Q: What does r²SCAN+rVV10 shifted to the HSE06 gap give for C₂₀H₂₀AgF₆N₄P (I4̄, no. 82)?
A: The onset of direct absorption at 1 per μm is 4.25 eV, the theoretical onset above band gap is 0.17 eV, the onset of direct absorption at 10 per μm is 4.88 eV, the direct absorption at 589 nm is 0.00 per μm and the efficiency of an ideal solar cell 0.5 μm thick by direct absorption is 0.0 %.

Q: What does r2SCAN meta-GGA give for MgN₆Sc₅ (C2/m, no. 12)?
A: The colour CIELAB (L*) is 56, the colour CIELAB (a*) is -5, the colour CIELAB (b*) is -3 and the colour CIELAB (C*) is 6.